DFT results

Sr3Au8 intermetallic (Immm), (112) slab by r2SCAN meta-GGA → γ_surf 0.7 J m⁻²
BaIn4Te7 (barium indium telluride) (Pmn21), (101) slab by r2SCAN meta-GGA → γ_surf 0.3 J m⁻²
Zr3WN6 (zirconium tungsten nitride) (Ia-3), (332) slab by r2SCAN meta-GGA → γ_surf 1.3 J m⁻²
HgGeS(20-1) (P21/m) by r²SCAN+rVV10 → γ_surf 0.3 J m⁻²